Q: What does hybrid DFT (HSE06) give for CrH2P3O10 [P2_1/c, no. 14]?
A: The calculated least direct gap is 5.24 eV.

Task: estimate the r2SCAN+U result for AgV2(P2O7)2 [P-1, no. 2].
Answer: nearest neighbours (P–O) 1.50 Å, nearest neighbours (V–O) 1.85 Å and nearest neighbours (Ag–O) 2.30 Å